DFT results

DFT-HSE06 predicts that Ca substituting for Zn in cubic ordered Mg0.25Zn0.75Se in #215 (ordered alloy, chemical potentials referenced to the elemental phases) (remark: not checked against measurements) has a midgap formation energy of -1.54 eV, a stable charge state q at midgap EF of 0.00 e and a defect formation energy ΔHD,q (q = 0, EF = EV) of -1.54 eV. rev-vdW-DF2 with HSE06 band edges gives Sn substituting for P in cubic ordered In0.25Al0.75P in #215 (ordered alloy, chemical potentials referenced to the elemental phases) (remark: not checked against measurements) a midgap formation energy of 2.76 eV and a stable charge state q at midgap EF of -1 e. r2SCAN with HSE06 band edges predicts that Pt in an interstitial position in ferroelectric TaLiO3 in #161 (atoms exchanged with reservoirs of the pure elements) (remark: a lower state may be missing; an unsure finite-size correction; the guest may have taken a host atom's site; not checked against measurements) has a midgap formation energy of 2.75 eV and a stable charge state q at midgap EF of 4 e. r2SCAN+rVV10 with HSE06 band edges gives C in an interstitial position in tetragonal ordered Ga0.5Al0.5Sb in #115 (ordered alloy, chemical potentials referenced to the elemental phases) (remark: a lower state may be missing; not checked against measurements) a midgap formation energy of 3.99 eV and a stable charge state q at midgap EF of 0.00 e. rev-vdW-DF2 with HSE06 band edges gives Ar in an interstitial position in ordered Hf0.5Zr0.5O2 in #4 (ordered alloy, chemical potentials referenced to the elemental phases) (remark: a lower state may be missing; not checked against measurements) a midgap formation energy of 6.70 eV and a stable charge state q at midgap EF of 0.00 e. rev-vdW-DF2 with HSE06 band edges gives Sn substituting for P in cubic ordered Ga0.75Al0.25P in #215 (ordered alloy, chemical potentials referenced to the elemental phases) (remark: not checked against measurements) a midgap formation energy of 2.33 eV and a stable charge state q at midgap EF of -1 e. DFT-HSE06 predicts that La substituting for Ga in cubic ordered Ga0.875Al0.125As in #216 (alloy with ordered site occupancy, 4a crystallographic site with 4 adjacent arsenic atoms, 2.46 Å away on average, μi set to the energy per atom of each pure element) (remark: a hybrid suits this metal reservoir poorly; not checked against measurements) has a midgap formation energy of 0.33 eV, a stable charge state q at midgap EF of 0.00 e and a defect formation energy ΔHD,q (q = 0, EF = EV) of 0.33 eV. DFT-HSE06 gives P in an interstitial position in monoclinic BiSbTe3 in #10 (ordered alloy, chemical potentials referenced to the elemental phases) (remark: an unsure finite-size correction; a lower state may be missing; not checked against measurements) a midgap formation energy of 1.92 eV, a stable charge state q at midgap EF of -1 e, a defect formation energy ΔHD,q (q = +3, EF = EV) of 1.08 eV and a defect formation energy ΔHD,q (q = -1, EF = EV) of 2.23 eV. DFT-HSE06 predicts that Nb on Ge's site in Ge4Se3S in P-1 (an ordered alloy, on the 2i site with 1 S + 2 Se neighbours at a mean 2.53 Å, with the pure elements as reservoirs) (remark: a hybrid suits this metal reservoir poorly; not checked against measurements) has a midgap formation energy of -0.25 eV, a stable charge state q at midgap EF of 0.00 e, a defect formation energy ΔHD,q (q = +2, EF = EV) of -0.88 eV, a defect formation energy ΔHD,q (q = +1, EF = EV) of -0.83 eV, a defect formation energy ΔHD,q (q = 0, EF = EV) of -0.25 eV and a defect formation energy ΔHD,q (q = -1, EF = EV) of 1.01 eV. DFT-HSE06 gives Mn on In's site in InAl7N8 in Cm (an ordered alloy, with the pure elements as reservoirs) (remark: a hybrid suits this metal reservoir poorly; not checked against measurements) a midgap formation energy of -0.83 eV, a stable charge state q at midgap EF of -1 e, a defect formation energy ΔHD,q (q = +2, EF = EV) of -2.84 eV, a defect formation energy ΔHD,q (q = +1, EF = EV) of -2.10 eV, a defect formation energy ΔHD,q (q = 0, EF = EV) of -0.77 eV and a defect formation energy ΔHD,q (q = -1, EF = EV) of 1.44 eV. rev-vdW-DF2 with HSE06 band edges gives P on Al's site in Al8SbAs7 in F-43m (an ordered alloy, on the 16e site with 3 As + 1 Sb neighbours at a mean 2.49 Å, with the pure elements as reservoirs) (remark: not checked against measurements) a midgap formation energy of 2.23 eV and a stable charge state q at midgap EF of 1 e. rev-vdW-DF2 with HSE06 band edges gives Bi substituting for Al in tetragonal ordered In0.5Al0.5P in #115 (atoms exchanged with reservoirs of the pure elements) (remark: not checked against measurements) a midgap formation energy of 2.81 eV and a stable charge state q at midgap EF of 0.00 e. r2SCAN with HSE06 band edges predicts that Sc on B's site in zinc-blende BP in F-43m (with the pure elements as reservoirs) (remark: not converged with the cell's size; not checked against measurements) has a midgap formation energy of 3.90 eV and a stable charge state q at midgap EF of 0.00 e. r2SCAN+rVV10 with HSE06 band edges gives vanadium substituting for Mo in 2H-MoSe2 (atoms exchanged with reservoirs of the pure elements) (remark: not checked against measurements) a midgap formation energy of -0.34 eV and a stable charge state q at midgap EF of -1 e. rev-vdW-DF2 with HSE06 band edges predicts that K substituting for Cd in zinc-blende CdS (atoms exchanged with reservoirs of the pure elements) (remark: not checked against measurements) has a midgap formation energy of 0.76 eV and a stable charge state q at midgap EF of -1 e. r2SCAN with HSE06 band edges predicts that vanadium substituting for Hf in hafnon (HfSiO4) (atoms exchanged with reservoirs of the pure elements) (remark: not checked against measurements) has a midgap formation energy of 4.93 eV and a stable charge state q at midgap EF of -1 e. DFT-HSE06 predicts that Pt substituting for Al in zinc-blende AlP (atoms exchanged with reservoirs of the pure elements) (remark: a hybrid suits this metal reservoir poorly; not checked against measurements) has a midgap formation energy of 2.60 eV, a stable charge state q at midgap EF of 0.00 e, a defect formation energy ΔHD,q (q = +1, EF = EV) of 1.84 eV, a defect formation energy ΔHD,q (q = 0, EF = EV) of 2.60 eV, a defect formation energy ΔHD,q (q = -1, EF = EV) of 3.80 eV and a defect formation energy ΔHD,q (q = -2, EF = EV) of 5.93 eV. DFT-HSE06 gives Au on Ga's site in GaAl3P4 in P-43m (an ordered alloy, with the pure elements as reservoirs) (remark: not checked against measurements) a midgap formation energy of 2.68 eV, a stable charge state q at midgap EF of -1 e, a defect formation energy ΔHD,q (q = +1, EF = EV) of 2.73 eV, a defect formation energy ΔHD,q (q = 0, EF = EV) of 2.93 eV, a defect formation energy ΔHD,q (q = -1, EF = EV) of 3.83 eV and a defect formation energy ΔHD,q (q = -2, EF = EV) of 5.17 eV. r2SCAN with HSE06 band edges gives Be substituting for Zr in orthorhombic ZrPbO3 (atoms exchanged with reservoirs of the pure elements) (remark: not checked against measurements) a midgap formation energy of 5.01 eV and a stable charge state q at midgap EF of -2 e. r2SCAN+rVV10 with HSE06 band edges gives Cr substituting for Cd in zinc-blende CdTe in #216 (atoms exchanged with reservoirs of the pure elements) (remark: not checked against measurements) a midgap formation energy of 1.17 eV and a stable charge state q at midgap EF of 0.00 e. DFT-HSE06 gives Er substituting for Sb in alpha-Sb2Te3 (atoms exchanged with reservoirs of the pure elements) (remark: an unsure finite-size correction; the guest's 4f shell is frozen; not checked against measurements) a midgap formation energy of -3.60 eV, a stable charge state q at midgap EF of 0.00 e and a defect formation energy ΔHD,q (q = 0, EF = EV) of -3.60 eV. DFT-HSE06 gives Cd substituting for In in cubic ordered In0.25Al0.75As in #215 (ordered alloy, chemical potentials referenced to the elemental phases) (remark: not checked against measurements) a midgap formation energy of 0.55 eV, a stable charge state q at midgap EF of -1 e, a defect formation energy ΔHD,q (q = 0, EF = EV) of 1.34 eV and a defect formation energy ΔHD,q (q = -1, EF = EV) of 1.63 eV. r2SCAN with HSE06 band edges gives Ir substituting for Ti in tetragonal perovskite TiPbO3 (at the chemical-potential limit giving the lowest formation energy, Δμ(Ir) = 0 eV, Δμ(Ti) = -7.22 eV (elemental references)) (remark: not checked against measurements) a midgap formation energy of 1.38 eV. r2SCAN with HSE06 band edges predicts that Pb substituting for Y in yttrium aluminum garnet (Al5Y3O12) (atoms exchanged with reservoirs of the pure elements) (remark: not checked against measurements) has a midgap formation energy of 7.97 eV and a stable charge state q at midgap EF of -1 e.